DFT results

Task: estimate the r²SCAN result for PrNi4Sn2 [I4/mcm].
Answer: ΔEf -0.38 eV/atom

Task: estimate the r²SCAN result for Ta2Sn [Cmcm].
Answer: ΔEf -0.01 eV/atom

Q: What does r²SCAN give for Ba2ZnP2 [Ibam]?
A: The ΔEf is -1.11 eV/atom.

Task: estimate the r²SCAN result for β-ThCl4.
Answer: ΔEf -2.51 eV/atom
When it is measured, the formation enthalpy is -284.5 kcal/mol, or -2.467 eV/atom (298 K, solution calorimetry).

Q: What does r2SCAN+U give for Li2FeInO4 [Pm]?
A: The ΔEf is -1.92 eV/atom.

Q: What does r²SCAN give for Ba9H4F14 [I4mm]?
A: The ΔEf is -3.39 eV/atom.

Q: What does r2SCAN+rVV10 give for Ho2S3 [Immm]?
A: The ΔEf is -2.40 eV/atom.

Q: What does r²SCAN give for SrP3 [C2/m]?
A: The ΔEf is -0.78 eV/atom.

Q: What does r2SCAN+rVV10 give for ordered K0.5Li0.5BeF3 [I4]?
A: The ΔEf is -3.38 eV/atom.

Q: What does r2SCAN+rVV10 give for KSn3SbTe5 [R3m]?
A: The ΔEf is -0.42 eV/atom.

Q: What does r²SCAN give for LiBiO2 [C2/c]?
A: The ΔEf is -1.60 eV/atom.

Q: What does r2SCAN+rVV10 give for GeBrCl [Pnma]?
A: The ΔEf is -0.71 eV/atom.